Simulation summary

- TaNb3Cr3 intermetallic (#183): MS-B86bl (remark: doubtful: it includes the strain energy of another functional's geometry) ΔH_mix relative to Ta4Cr3 (P6/mmm) and Nb4Cr3 (P6/mmm) -0.698 meV atom⁻¹